Calculated properties

## the reaction CH3CH2I* → CH3CHI* + H* on Ru(0001) precovered with 9.8 CO per nm², 1.02 nm² cell
r2SCAN+rVV10//rev-vdW-DF2 results
remark: the same calculation in rev-vdW-DF2 missed its lab check on clean surfaces' barriers; an adsorbed state may be short-lived; further bonds break past the saddle
reverse activation energy relative to the separately adsorbed products: 0.42 eV

## the reaction CH3C(CH2)(CH3)N* → CH3C(CH2)CH3* + N* on Si-terminated Mo3Si(110) precovered with 14.8 Si per nm², 1.35 nm² cell
RPBE//rev-vdW-DF2 results
remark: the surface itself rearranges; the layer rearranges into a higher form than its reference, and a lower one may exist; an adsorbed state may be short-lived; the layer rearranges into a lower form than its reference; the layer has a lower arrangement that the search missed; the barrier may be too low, as DFT didn't follow the whole path
reverse activation energy relative to the separately adsorbed products: 0.93 eV

## elementary step H2(ads) + F(ads) → HF(ads) + H(ads) on Al/Rh-terminated RhAl(110) at a precoverage of 9.9 F nm⁻², 1.01 nm² cell
optB88-vdW//rev-vdW-DF2 results
remark: the same calculation in rev-vdW-DF2 missed its lab check on clean surfaces' barriers; the surface itself rearranges; the layer rearranges into a lower form than its reference; the layer has a lower arrangement that the search missed; the barrier may be too high, as the path starts above the reactants' lowest state; the search may have missed a lower arrangement of the layer; may include a further rebuilding of the surface; only an estimate, as no saddle converged
reverse activation energy relative to the separately adsorbed products: 0.74 eV

## elementary step NH3* → NH2* + H* on NH-covered Ir(211) with 9.1 preadsorbed NH per nm², 1.09 nm² cell
r2SCAN+rVV10//rev-vdW-DF2 results
remark: the same calculation in rev-vdW-DF2 missed its lab check on clean surfaces' barriers; the layer rearranges into a higher form than its reference, and a lower one may exist
reverse activation energy relative to the separately adsorbed products: 1.17 eV

## the reaction SiHCl3* → SiHCl2* + Cl* on Si-terminated tetragonal WSi2(112) precovered with 6.4 Br per nm², 1.24 nm² cell
rev-vdW-DF2 results
remark: this method missed its lab check on clean surfaces' barriers; the surface itself rearranges; the layer rearranges into a higher form than its reference, and a lower one may exist; the layer has a lower arrangement that the search missed; the barrier may be too high, as the path starts above the reactants' lowest state
reverse activation energy relative to the separately adsorbed products: 1.68 eV

## CH2CHCH2* → CH2CCH2* + H* on δ-Ni2Si(100) (b < a < c), Ni-terminated, 1.9 Cl nm⁻² precoverage, 1.05 nm² cell
rev-vdW-DF2 results
remark: this method missed its lab check on clean surfaces' barriers; the layer rearranges into a higher form than its reference, and a lower one may exist
reverse activation energy relative to the separately adsorbed products: 0.25 eV

## the reaction C2* → 2 C* on Ru/Si-terminated CsCl-type RuSi(110) precovered with 12.3 Si per nm², 0.97 nm² cell
r2SCAN+rVV10//rev-vdW-DF2 results
remark: the same calculation in rev-vdW-DF2 missed its lab check on clean surfaces' barriers; the saddle has no imaginary mode on a rigid slab
reverse activation energy relative to the separately adsorbed products: 1.59 eV

## loss of one H atom from adsorbed CH3CH2I to the Mo(110) surface, leaving CH3CHI* and H*, at a fluorine precoverage of 10.7 atoms per nm², 1.12 nm² cell
r2SCAN+rVV10//rev-vdW-DF2 results
remark: the same calculation in rev-vdW-DF2 missed its lab check on clean surfaces' barriers; the layer rearranges into a higher form than its reference, and a lower one may exist; an adsorbed state may be short-lived; the layer has a lower arrangement that the search missed
reverse activation energy relative to the separately adsorbed products: 1.20 eV

## SiH4* + Cl* → SiH3* + HCl* on CoSi2(111) (Si termination, precovered with 9.9 Cl per nm²), 1.12 nm² cell
optB88-vdW//rev-vdW-DF2 results
remark: the same calculation in rev-vdW-DF2 missed its lab check on clean surfaces' barriers; the surface itself rearranges; the layer rearranges into a lower form than its reference; an adsorbed state may be short-lived; the layer has a lower arrangement that the search missed; the barrier may be too high, as the path starts above the reactants' lowest state; the layer rearranges into a higher form than its reference, and a lower one may exist; may include a further rebuilding of the surface
reverse activation energy relative to the separately adsorbed products: 1.76 eV

## Ir(CH2CHCH)* → Ir* + CH2CHCH* (IrAl(110), Al/Ir-terminated, precovered with 5.9 Al(CH3) nm⁻²), 1.02 nm² cell
RPBE//rev-vdW-DF2 results
remark: the saddle is mainly another motion than the bond's breaking
reverse activation energy relative to the separately adsorbed products: 1.26 eV

## the reaction H2* + I* → HI* + H* on Al-terminated Al3Ti(110) precovered with 6.4 I per nm², 1.4 nm² cell
rev-vdW-DF2 results
remark: this method missed its lab check on clean surfaces' barriers; the layer has a lower arrangement that the search missed; the surface itself rearranges; a reactant or product has no intact minimum
reverse activation energy relative to the separately adsorbed products: 0.76 eV

## SiH3Cl* → SiH2Cl* + H* on Co/Si-terminated CoSi(100) with 3.4 preadsorbed CH2CHCH2 per nm², 1.17 nm² cell
rev-vdW-DF2 results
remark: this method missed its lab check on clean surfaces' barriers; the layer rearranges into a higher form than its reference, and a lower one may exist
reverse activation energy relative to the separately adsorbed products: 0.66 eV
transition-state energy referenced to the vapor-phase reactant: -0.78 eV
transition-state energy relative to that on the clean surface, both referenced to the gas phase: 0.44 eV

## H transfer to the surface (SiH2I2* → SiHI2* + H*) on the Si-terminated (112) slab of tetragonal MoSi2 with a preadsorbed Br layer of 6.5 atoms nm⁻², 1.24 nm² cell
RPBE//rev-vdW-DF2 results
remark: the surface itself rearranges; the layer rearranges into a higher form than its reference, and a lower one may exist; the layer has a lower arrangement that the search missed
reverse activation energy relative to the separately adsorbed products: 1.45 eV

## dissociation of adsorbed CH3CH2OH into adsorbed CH2CH2OH and H on Rh(111) at an EtCp precoverage of 1.9 nm⁻², 1.57 nm² cell
RPBE//rev-vdW-DF2 results
reverse activation energy relative to the separately adsorbed products: 0.49 eV

## SiH3SiH2SiH2–H bond-breaking step Si3H8* → SiH3SiH2SiH2* + H* on Si-terminated NbSi2(10-12) with 3.9 N(CH3)2 nm⁻² preadsorbed, 1.53 nm² cell
RPBE//rev-vdW-DF2 results
remark: the layer rearranges into a higher form than its reference, and a lower one may exist; an adsorbate has partly split; an adsorbed state may be short-lived; the surface itself rearranges
reverse activation energy relative to the separately adsorbed products: 0.48 eV

## reaction SiH3CH3* → CH3* + SiH3* on Ni/Si-terminated NiSi(111) precovered with 1.9 Me-amd per nm², 1.54 nm² cell, Me-amd: N,N'-dimethylacetamidinate
RPBE//rev-vdW-DF2 results
remark: the layer rearranges into a higher form than its reference, and a lower one may exist; the barrier may be too high, as the path starts above the reactants' lowest state; the search may have missed a lower arrangement of the layer; only an estimate, as no saddle converged
reverse activation energy relative to the separately adsorbed products: 3.36 eV

## the reaction HN(CH3)2* → N(CH3)2* + H* on Al-terminated γ-TiAl(110) precovered with 8.8 C per nm², 1.37 nm² cell
r2SCAN+rVV10//rev-vdW-DF2 results
remark: the same calculation in rev-vdW-DF2 missed its lab check on clean surfaces' barriers; the surface itself rearranges; the layer rearranges into a lower form than its reference; an adsorbed state may be short-lived; the layer has a lower arrangement that the search missed; counts from the reactant's rearranged layer; may include a further rebuilding of the surface; the layer is metastable; the slab's lower magnetic state isn't used
reverse activation energy relative to the separately adsorbed products: 1.45 eV